r²SCAN predicts that a neutral Ir-on-Al antisite (next to 3 Ir) in IrAg2CuAl4 (P3m1) (32-atom cell) has a density of states within about 0.4 eV of the Fermi level of 0.280 states/eV per atom.
GGA-PBEsol gives Ti3AlC2 (P6_3/mmc) a density of states within about 0.4 eV of the Fermi level of 0.321 states/eV per atom.
optB88-vdW gives W incorporated on the Ca sublattice in CaTi3Bi4 (Fmmm) (1 out of 4) a density of states within about 0.4 eV of the Fermi level of 0.590 states/eV per atom.
TASK gives Lu2SbPO8 (P-42m) (remark: doubtful) a mean electron effective mass of 0.88 m_e.
BEEF-vdW gives Bi incorporated on the Te sublattice (site 3 of 4) in a sheet of Hf5Se6Te4 (1 out of 8) a theoretical gap between filled and empty levels of 0.000 eV.
HSE predicts that Cl incorporated on the O sublattice (site 6 of 7) in La3TaO7 (P-1) (1 out of 28) has a theoretical widest gap near the Fermi level of 3.765 eV, a theoretical gap between filled and empty levels of 1.592 eV, a net spin moment of the cell of 1 μB and a largest spin moment on one atom of 0.345 μB. When undoped La3TaO7 (orthorhombic weberite, Cmcm) is measured, the band gap is 4.6 eV.
DFT-LDA predicts that neutral antisite Pd on the Al sublattice in Zr3Co2PdAl3 (P31m) (relative to the pure elements, supercell of 27 atoms) (remark: doubtful: it includes the strain energy of another functional's geometry) has a formation energy of 0.5 eV.
HSE predicts that neutral antisite Bi on the Cu sublattice in Cs5CuBi2 (R-3m) (supercell of 32 atoms) (remark: doubtful) has a theoretical widest gap near the Fermi level of 0.374 eV and a theoretical gap between filled and empty levels of 0.374 eV.
r²SCAN gives rock-salt TaC (Fm-3m) a lattice constant a of 4.462 Å. In experiments on TaC (Fm-3m), a = 4.446 Å (NaCl type (B1)).
GGA-PBEsol predicts that Cd3Zn3TeS3Se2 (Cm) has a bulk modulus of 60 GPa.
r²SCAN gives a (010)-oriented surface of PtPdSi (Amm2) (slab thickness = 14.9 Å) a theoretical band gap of 0.0 eV.
HSE predicts that a (11-20)-oriented surface of SrMg2F6 (P-31m) (slab thickness = 10.5 Å) has an electron affinity of 1.7 eV.
TM gives a two-dimensional (2D) nanosheet of ScGeTe3 (P2_1/m) (1-layer slab) a work function of 5.3 eV.
r2SCAN+D3(BJ) predicts that a (100)-oriented surface of V5Pd (C2/m) (slab thickness = 8.9 Å) has a theoretical band gap of 0.0 eV.
GGA-PBEsol predicts that a (001)-oriented surface of MoNiSi (Pnma) (slab thickness = 10.4 Å) has a surface energy of 2.9 J/m2.
r²SCAN predicts that SrCl4 (P-1) has a formation energy of -1.7 eV/atom.
HSE gives a (110)-oriented surface of MnFeCoPd (P4mm) (slab thickness = 3.8 Å) a net magnetic moment of 2.4 μB/atom.
r²SCAN predicts that Sr substituting for Ba in LiBaAs (P-6m2) (1 in 8) has a substitution energy of 0.1 eV.
GGA-PBEsol gives a two-dimensional (2D) nanosheet of Th2S2SeH2 an ionization energy of 7.1 eV.
r2SCAN+rVV10 gives a (11-20)-oriented surface of MoZnInF6 (P312) (slab thickness = 5.5 Å) an ionization energy of 5.1 eV.
r2SCAN+D3(BJ) gives a (010)-oriented surface of InAl3As3Sb (Cm) (slab thickness = 4.2 Å) an ionization energy of 5.6 eV.
LAK predicts that a neutral Sn-on-S antisite (next to 2 Mo and 1 W) in a sheet of SnWMoS6 (27-atom cell, from the pure elements) (remark: doubtful: it includes the strain energy of another functional's geometry) has a formation energy of 2.5 eV.
r²SCAN gives a neutral vacant Cu site in CaCuPtO4 (Imma) (supercell of 28 atoms) a mean outward shift of the defect site's first shell of neighbours of 0.313 Å and a largest shift of a host atom of 0.363 Å.
rVV10 predicts that a two-dimensional (2D) nanosheet of CoTe (P4/nmm) (1-layer slab) has a cleavage energy of 0.6 J/m2.